Formula & Symmetry & Method & V/N [A^3/atom] \\
\hline
MgZn$_3$O$_4$ & P3m1 & PBE & 12.3 \\